Computed values

Crystal & Space group & Functional & Remark & Hole mass (harmonic mean over directions) [m_e] \\
\hline
lanthanum orthotantalate & I41/amd & DFT (PBEsol) & doubtful & 1.562 \\